hybrid DFT (HSE06) predicts that Au substituting for Hf (4-fold site) in Hf3Si2 (P4/mbm) (1 in 24) has a substitution energy of 0.99 eV. hybrid DFT (HSE06) predicts that substitutional phosphorus on the carbon site (site 3 of 3) in Sn<sub>3</sub>Si<sub>4</sub>C<sub>3</sub> (P1, triclinic) (1 of 9 replaced) (remark: doubtful: it includes the strain energy of another functional's geometry) has a substitution energy of -0.97 eV. DFT-PBEsol predicts that Ta substituting for Ti in Ti2NbSn (P4/mmm) (1 in 16) has a substitution energy of 0.44 eV. MACE-MPA-0 (machine-learned potential) gives H substituting for O (6-fold site) in Ba3SrTa2O9 (P-3m1) (1 in 27) a substitution energy of 4.59 eV. SevenNet-l3i5 (machine-learned potential) gives substitutional indium on the tin site (6-fold site) in CaSn<sub>2</sub> (R-3m, rhombohedral) (1 of 16 replaced) a substitution energy of 0.14 eV. PET-OMat-S (machine-learned potential) predicts that substitutional cadmium on the aluminum site (site 5 of 5) in CoNiCu<sub>3</sub>Al<sub>5</sub> (P4mm, tetragonal) (1 of 20 replaced) has a substitution energy of 1.09 eV. SevenNet-l3i5 (machine-learned potential) gives substitutional selenium on the carbon site in AgNCO (P2<sub>1</sub>/m, monoclinic) (1 of 8 replaced) (remark: doubtful: it includes the strain energy of another functional's geometry) a substitution energy of 2.40 eV. SOGGA gives substitutional chlorine on the nitrogen site in Mn<sub>6</sub>CN<sub>2</sub> (P-31m, trigonal) (1 of 6 replaced) (remark: doubtful: it includes the strain energy of another functional's geometry) a substitution energy of 5.55 eV. AM05 predicts that Ga substituting for Ge in Hf2Ge (I4/mcm) (1 in 8) (remark: doubtful: it includes the strain energy of another functional's geometry) has a substitution energy of 0.68 eV. hybrid DFT (HSE06) predicts that substitutional aluminum on the silicon site (next to 10 Mo) in WMo<sub>9</sub>Ge<sub>4</sub>Si<sub>2</sub> (P1, triclinic) (1 of 4 replaced) has a substitution energy of 0.40 eV. PET-OMat-S (machine-learned potential) predicts that substitutional barium on the rubidium site in RbICl (P-1, triclinic) (1 of 10 replaced) has a substitution energy of -1.95 eV. DFT (r2SCAN) predicts that substitutional magnesium on the hafnium site in δ-hafnium mononitride (1 of 27 replaced) (remark: doubtful) has a substitution energy of 0.68 eV. hybrid DFT (HSE06) predicts that substitutional scandium on the cadmium site in CdP<sub>2</sub> (cadmium diphosphide) (Pna2<sub>1</sub>, orthorhombic) (1 of 16 replaced) (remark: doubtful: it includes the strain energy of another functional's geometry) has a substitution energy of -0.64 eV. r2SCAN+rVV10 gives substitutional platinum on the nickel site (site 1 of 2) in Zr<sub>2</sub>Ni<sub>2</sub>P<sub>3</sub> (P-1, triclinic) (1 of 8 replaced) a substitution energy of 0.45 eV. DFT-PBEsol gives substitutional hafnium on the cobalt site in cubic Laves phase NbCo<sub>2</sub> (1 of 16 replaced) a substitution energy of 0.82 eV. r2SCAN+D3(BJ) predicts that C substituting for B (site 2 of 2) in BS2 (P21/c) (1 in 8) has a substitution energy of 3.26 eV.